When rhombohedral GeSe is calculated with DFT (LDA), the wavenumber of the lowest-lying optical phonon at the Brillouin zone centre (negative if imaginary) is 85.98 cm-1.

We ran DFT (LDA) on PbGe9 (R3m) and found that its average volume per atom is 23.9 Å³/atom.

We ran MACE-MPA-0 (machine-learned potential) on GdInGa2O6 (Cm) and found that its wavenumber of the lowest-lying optical phonon at the Brillouin zone centre (negative if imaginary) is 58.35 cm-1.

When ordered CdSe₀.₅Te₀.₅ (P4̄m2) is calculated with DFT-PBEsol, the cell parameter a is 4.458 angstrom, the lattice parameter c is 6.269 angstrom, the density ρ is 5.750 g/cm3, the mean nearest-neighbour distance is 2.695 angstrom, the shortest Cd nearest-neighbour distance is 2.664 angstrom and the longest Cd–X distance (X = first-shell neighbor) is 2.789 angstrom.